Calculated properties

With B3LYP-D4/C-PCM, we obtain for the third intermediate in the aqueous oxidation of the Ge-Si bond of GeH(OH)2-SiH3 (a cluster model of SiGe) by H2O2 with F⁻ (3 further explicit waters, etchant at 1 mol/L, its parts already together, multistep oxidation; at this point: with the bond broken and nothing in its place) a length of the Ge–Si bond to the leaving group of 5.180 Å.
Calculations on the third transition state in the aqueous oxidation of the Ge-Si bond of Ge(SiH3)3-SiH3 (a cluster model of SiGe) by H2O2 with NH3 (3 further explicit waters, etchant at 1 mol/L, its parts already together, multistep oxidation; at this point: Ge-O forms and O-O breaks) with B3LYP-D4/C-PCM yield a length of the Ge–Si bond to the leaving group of 5.271 Å, a magnitude of the imaginary vibrational frequency of 336 1/cm, an incipient Ge–O bond length of 2.894 Å and a ∠(incoming group···central atom–leaving group) of 14 deg.
With B3LYP-D4/C-PCM, we obtain for the transition state in the aqueous oxidation of the Ge-Si bond of GeH2(SiH3)-SiH3 (a cluster model of SiGe) by H2O2 (no further explicit waters, etchant at 1 mol/L, one-step oxidation; at this point: Ge-O forms, Si-O forms, Ge-Si breaks and O-O breaks) a length of the Ge–Si bond to the leaving group of 2.407 Å, a magnitude of the imaginary vibrational frequency of 118 1/cm, an incipient Ge–O bond length of 2.892 Å and a ∠(incoming group···central atom–leaving group) of 48 deg.
With B3LYP-D4/C-PCM, we obtain for the second transition state (TS2) of Ge–Si bond oxidation by H2O2 in water, GeH2(SiH3)–SiH3 SiGe model cluster (4 further explicit waters, etchant at 1 mol/L, multistep oxidation; at this point: Ge-O forms, Ge-Si breaks, O-O breaks and H transfer) a length of the Ge–Si bond to the leaving group of 2.555 Å, a magnitude of the imaginary vibrational frequency of 182 1/cm, an incipient Ge–O bond length of 2.727 Å and a ∠(incoming group···central atom–leaving group) of 39 deg.
Calculations on the transition state in the aqueous cleavage of the Ge-Si bond of Ge(OH)-Si at a corner of a ten-atom cage cut from silicon and capped with H, as on a (111) face, with Si elsewhere (a cluster model of SiGe) by HF (3 further explicit waters, etchant at 1 mol/L, direct path with no adduct; at this point: Ge-F forms, Ge-Si breaks and 4 H transfers) with B3LYP-D4/C-PCM yield a length of the Ge–Si bond to the leaving group of 3.915 Å, a magnitude of the imaginary vibrational frequency of 89 1/cm, an incipient Ge–F bond length of 1.817 Å and a ∠(incoming group···central atom–leaving group) of 147 deg.